First-principles data

r2SCAN predicts that AgSn5Sb4 (Fmmm) has a lattice constant a of 6.047 Å, a lattice constant b of 6.094 Å and a lattice constant c of 30.40 Å. HSE06 gives a (10-10) slab of MnSn (P6/mmm) (16.9 Å film) a density of states within about 0.2 eV of the Fermi level of 0.398 states/eV per atom, a spin polarisation near the Fermi level of -19.82 % and a largest spin moment on one atom of 4.168 μB. r2SCAN predicts that Lu2Sc2InN5 (C2) has a volume of 12.5 Å³/atom. r2SCAN predicts that a neutral In vacancy (4-fold site) in MgCdIn4O8 (C2/m) (28-atom cell, from the pure elements) has a formation energy of 8.45 eV. r2SCAN gives a neutral Pd antisite on the Sc site (11-fold site) in Sc5Pd2As (Fmmm) (32-atom cell) a density of states within about 0.4 eV of the Fermi level of 0.807 states/eV per atom. PBEsol gives MgV4O8 (Pm) a density of states within about 0.4 eV of the Fermi level of 0.536 states/eV per atom and a largest spin moment on one atom of 1.315 μB. PBEsol+D3(BJ) predicts that a (100) slab of HgGeSe (Pmn21) (11.6 Å film) has a calculated band gap of 0.15 eV. PBEsol gives a P-on-Se substitution (site 2 of 2) in Ca2MgSe3 (Immm) (1 in 15) a substitution energy of 2.87 eV. SevenNet-0+D3(BJ) (machine-learned potential) gives Li2PtO3 (lithium platinate) (C2/m) a bulk modulus of 93 GPa. PBEsol gives Ba2Au5Sb3 (P-4m2) a volume of 26.6 Å³/atom. PBEsol predicts that ScAuAg (P4/mmm) has a formation energy of -0.61 eV/atom. PBEsol gives Al substituting for Ni (site 1 of 2) in α-NiMoO4 (C2/m) (1 in 4) a substitution energy of -4.91 eV. SevenNet-0 (machine-learned potential) predicts that a C-on-N substitution (site 1 of 3) in ZrNb5N6 (P-6m2) (1 in 24) has a substitution energy of 1.11 eV. PBEsol+DMFT gives LuVNO (P4/mmm) a largest lasting moment of a d shell in the paramagnet of 2.814 μB and a largest instantaneous moment of a d shell of 2.923 μB. PBEsol gives the (010) surface of Fe5Zn (Cmmm) (17.8 Å film) a work function of 4.96 eV. r2SCAN+SOC gives a neutral Hf antisite on the Zr site in ordered HfZr0.5Ti0.5N (Amm2) (24-atom cell) a density of states within about 0.4 eV of the Fermi level of 0.427 states/eV per atom. r2SCAN predicts that the (110) surface of TiMo2Al (F-43m) (11.0 Å film) has a density of states within about 0.2 eV of the Fermi level of 0.690 states/eV per atom. PBEsol predicts that Sn substituting for Rh in PuRh3 (Pm-3m) (1 in 24) (remark: doubtful: the cells may be in different spin or electronic states, so their differences needn't come from the stated change) has a substitution energy of -8.75 eV. r2SCAN predicts that a N-on-O substitution (3-fold site) in M-type gadolinium tantalate (C2/c) (1 in 16) has a calculated widest gap near the Fermi level of 2.524 eV and a calculated gap between filled and empty levels of 1.231 eV. HSE06 predicts that a (010) slab of Nb11Mo (Cmmm) (13.8 Å film) has a work function of 4.66 eV. PBEsol gives YFeB (P4/nmm) (remark: without LO-TO splitting) a highest zone-center phonon of 585 cm-1. SG4 gives the (110) surface of SrAuAg (Pnma) (6.0 Å film) (remark: doubtful: it includes the strain energy of another functional's geometry) a surface energy of 0.87 J/m2. DD-PBE0 gives K2ScSbTe4 (P2/m) a calculated band gap of 1.60 eV. HSE06+D3(BJ) gives a sheet of Sn2O3 (C2/m) (2 layers) a calculated smallest direct gap of 2.803 eV.